Simulation summary

We ran r2SCAN+rVV10 on wurtzite Al₀.₆₇Sc₀.₃₃N with Zn on 8.33% of the cation sites and O on 8.33% of the anion sites (unstressed, disorder represented by a single Al₂₈Sc₁₆Zn₄N₄₄O₄ quasirandom cell) and found that its average Born dynamical charge of Al transverse to the c axis is 2.64 e, its average cc component of the Born effective charge tensor of Al is 2.76 e, its average Born dynamical charge of Sc transverse to the c axis is 3.04 e, its average cc component of the Born effective charge tensor of Sc is 3.40 e, its average Born dynamical charge of Zn transverse to the c axis is 1.88 e and its average cc component of the Born effective charge tensor of Zn is 1.93 e.